Calculated properties

Compound & Symmetry & Case & Method & Result \\
\hline
MoMgS$_{4}$ & P2/c & - & DFT (PBEsol) & cell volume per atom 19.8 Å3/atom \\
In$_{3}$Sc$_{4}$N$_{7}$ & I4/mmm & at 3 GPa & DFT (PBEsol) & calculated direct band gap 0.471 eV \\
CdK$_{2}$Ge & Cmcm & at 2 GPa & r²SCAN50 & calculated E$_{gap}$ 2.04 eV \\
RuTiAs & P-62m & on the lattice of TiFeAs & PBEsol+DMFT & maximum dynamically screened moment of a d shell in the paramagnetic state 0.122 μB; maximum short-time (τ = 0) d-shell moment 1.580 μB; QP mass enhancement 1.149 \\
Sn$_{4}$Ge$_{2}$S$_{3}$Te$_{3}$ & P2/m & - & DFT (PBEsol) & cell volume per atom 26.2 Å3/atom \\
Zr$_{6}$C$_{2}$N & P-31m & - & OFR2 & cell volume per atom 16.7 Å3/atom \\
WAlO4 & Cm & - & SCAN & DOS near E$_{F}$ (about ±0.4 eV) 0.179 states/eV per atom \\
CdNi$_{5}$P & P4/mmm & on the lattice of Ni5InP & r2SCAN meta-GGA & C$_{33}$ 256.9 GPa; C$_{44}$ 71.90 GPa; isotropic Poisson ratio (VRH) 0.331; polycrystalline longitudinal sound velocity 5.627 km/s; polycrystalline transverse sound velocity 2.826 km/s; θ$_{D}$^el 410.7 K \\